First-principles data

According to r2SCAN+rVV10, Rb3ScAs2 (space group Ibam) has a formation energy per atom of -0.8 eV atom⁻¹.

According to r2SCAN+U, Rb4LiPu3O12 (space group I4/m) has a volume per atom of 16 Å³/atom.

According to r2SCAN+U, SrCo(PO4)2 (space group P-1) has a magnetization M of 0.0 Bohr magnetons per atom.

At the r2SCAN level, Li16Nb2ON8 (space group R-3) shows a me* (∥ ab) of 1.2 m₀ and an electron mass parallel to the c-axis of 1.3 m₀.

According to r2SCAN+rVV10, Tl2BaUCl8 (space group Pmmm) has a formation energy per atom of -2.1 eV atom⁻¹.

According to r2SCAN, Co3SnN (space group Fd-3m) has an imaginary part of the interband dielectric function at 3 eV of 16 and an imaginary part of the interband dielectric function at 5 eV of 9.0.

At the r2SCAN+rVV10 level, Ba2Ca2Bi3 (space group C2/m) shows a calculated electronic band gap of 0.7 eV.

At the r2SCAN+rVV10 level, Ba2LaTe3 (space group P-3m1) shows a ρλ product along the least favorable axis of 129 ×10⁻¹⁶ Ω m².

At the r2SCAN level, HfB (hafnium monoboride) (space group Cmcm) shows an elastic modulus c44 of 181 GPa, an elastic modulus c55 of 212 GPa and an elastic modulus c66 of 187 GPa.

At the r2SCAN level, Y4Mg3Fe (space group P4/mmm) shows an average atomic basin volume of yttrium from Bader analysis of 22.0 Å^3, an average atomic basin volume of magnesium from Bader analysis of 29.4 Å^3 and an average atomic basin volume of iron from Bader analysis of 32.3 Å^3.

According to r2SCAN, WFe4Ru (space group F-43m) has a magnetic moment at the W site of -0.61 μ_B, a magnetic moment at the Fe site of 2.55 μ_B and a magnetic moment at the Ru site of 0.84 μ_B.

According to r2SCAN, CrNi5Ir2 (space group Pbam) has a magnitude of the spin contribution to the iridium magnetic moment in the presence of SOC of 0.24 μ_B and a spin contribution to the total magnetic moment with SOC of 3.36 μB per formula unit.